PET-OMAD-S (machine-learned potential) run on Al4Sb3As (P-43m) finished: bulk modulus B0 = 55 GPa
rigid-ion Morse (force field) run on ordered Mg0.375Zn0.625O (P3m1), P3m1 ordering, 38% unlike pairs finished: ΔE relative to the P3m1 ordered structure (12% unlike pairs) = -0.247 meV per atom